Computed values

At the r²SCAN+D4 level, AgCdAlTe₃ (space group Cm) shows a cell volume per atom of 31.8 Å^3/atom.
At the GGA-PBEsol level, the (100) facet of Ag₂In₃ (space group C2/m) (4.5 Å film) shows a surface energy σ of 0.62 J m-2.
At the mBEEF level, the (101) facet of Ga₆Sn (space group P4/nbm) (11.8 Å film) (remark: doubtful) shows an electronic density of states near the Fermi level (within about 0.2 eV) of 0.365 states/eV per atom.
According to HSE06 hybrid DFT, Ti₃Ni₃PtBi₄ (space group Cm) has a cell volume per atom of 20.1 Å^3/atom.
According to HSE06 hybrid DFT, the (100) facet of Sc₂Ge (space group P4/nmm) (10.1 Å film) has an electronic density of states near the Fermi level (within about 0.2 eV) of 0.524 states/eV per atom.
According to BEEF-vdW, LiIn2BiSeS (space group Imm2) has a calculated E_gap of 0.00 eV.
According to r2SCAN meta-GGA, the Pt_Co defect in Mn₂CoGa (space group F4̄3m) (1 in 8) has an electronic density of states near the Fermi level (within about 0.4 eV) of 0.356 states/eV per atom, a spin polarization near the Fermi level of 12.66 %, a total spin magnetic moment of the cell of 65 μB and a largest on-site spin moment of 3.773 μB.
At the GGA-PBEsol level, HoIn₃ (space group Pm3̄m) (remark: doubtful) shows an electronic density of states near the Fermi level (within about 0.4 eV) of 1.591 states/eV per atom.
According to evGW0@r²SCAN, the Cl_Br defect in NbBr₂I₂ (space group Immm) (1 in 12) has a calculated largest energy gap near the Fermi level of 1.907 eV and a calculated gap between the highest occupied and lowest unoccupied levels of 1.907 eV.
At the GGA-PBEsol level, CuMn₂Sn₂ (space group Pmma) shows a bulk elastic modulus of 115 GPa.
At the r2SCAN meta-GGA level, In₂GaAsSb₂ (space group I4̄m2) shows an a-axis lattice constant of 4.432 Å, a cell parameter along the c axis of 18.83 Å, a calculated density of 5.549 g/cm^3, a mean nearest-neighbour distance of 2.672 Å and a minimum nearest-neighbour distance of 2.671 Å.
According to HSE06 hybrid DFT, the (110) facet of Zr₂AuAg (space group P4/mmm) (4.3 Å film) has an electronic density of states near the Fermi level (within about 0.2 eV) of 0.820 states/eV per atom.
According to LAK, PtCo₃Ge₄ (space group Pm) has an electronic density of states near the Fermi level (within about 0.4 eV) of 0.502 states/eV per atom.
At the r2SCAN meta-GGA level, Cd5CuZnSTe6 (space group P1) (far pair) shows a calculated largest energy gap near the Fermi level of 0.956 eV and a calculated gap between the highest occupied and lowest unoccupied levels of 0.000 eV.
At the revTPSS level, BaAg₂GeSe₃S (space group Cm) (remark: doubtful: it includes the strain energy of another functional's geometry) shows a formation energy from the elements of -0.72 eV per atom.
At the WC level, a (10-11) film of Pt2B (about 10 Å thick) shows a work function of 5.09 eV.
At the r2SCAN meta-GGA level, TiMo₃S₄Se₄ (space group P3m1) shows an electronic density of states near the Fermi level (within about 0.4 eV) of 0.130 states/eV per atom.
At the HSE12s level, the (010) facet of Ta₂Rh₃ (space group Fdd2) (6.6 Å film) shows a work function of 4.47 eV.
At the GGA-PBEsol level, the (11-20) surface of KNaHg2Br6 (space group R-3) (3.6 Å film) shows a valence band maximum below the vacuum level of 6.47 eV.
At the LC-ωPBE level, the O_F defect (2-fold site) in RbKAlF₅ (space group Pmmm) (1 in 20) shows a calculated gap between the highest occupied and lowest unoccupied levels of 9.763 eV, a total spin magnetic moment of the cell of 1 μB and a largest on-site spin moment of 0.818 μB.
According to GGA-PBEsol, CdMg₃ZnO₅ (space group P1) has a median energy of optical excitations of 7.580 eV and a formation energy referenced to the I4̄ phases of CdZn₄O₅ and CdMg₄O₅ of -4.244 meV/atom.
At the GGA-PBEsol level, Pd₈Si (space group I4/mmm) shows an electronic density of states near the Fermi level (within about 0.4 eV) of 0.988 states/eV per atom.
At the HSE06 hybrid DFT level, the (001) facet of Mg₈Ga (space group I4/mmm) (6.6 Å film) shows a calculated E_gap of 0.00 eV.
At the HSE12 level, the Vac_Pd[0] defect (site 4 of 4) in Pd₉Ni₂Te (space group P4/mmm) (24-atom cell) shows a largest on-site spin moment of 1.678 μB.
According to GGA-PBEsol, the Sn_In defect in AuCu₄In (space group F4̄3m) (1 in 4) has an electronic density of states near the Fermi level (within about 0.4 eV) of 0.348 states/eV per atom.
At the HSE06 hybrid DFT level, a slab model of the (100) surface of Ca₃Mg₂Zn₂ (about 11 Å thick (on the ordered crystal's own axes)) shows a work function of 3.17 eV.
According to HSE06 hybrid DFT, the (001) facet of Co₈Al (space group I4/mmm) (5.2 Å film) (remark: doubtful: the cells may be in different spin or electronic states, so their differences needn't come from the stated change) has a magnetization M of 1.59 μB per atom.
At the HISS level, MnFeSn4 (space group I422) shows an electronic density of states near the Fermi level (within about 0.2 eV) of 0.350 states/eV per atom, a spin polarization near the Fermi level of -15.98 % and a largest on-site spin moment of 3.849 μB.
According to HISS, the (010) facet of In₂S₃ (space group Fddd) (10.7 Å film) has an electron affinity (EA) of 4.66 eV.
According to HSE12, Sr₃CaPd₄Ag₄ (space group Pmm2) has a cell volume per atom of 21.9 Å^3/atom.
According to HISS+SOC, the (110) facet of SnPtO₄ (space group I4₁md) (6.9 Å film) has a calculated minimum direct band gap of 2.595 eV.
According to r²SCAN+D3(BJ)-ATM, the (100) facet of BaAgBi (space group P4/nmm) (10.0 Å film) has an electron affinity (EA) of 2.79 eV.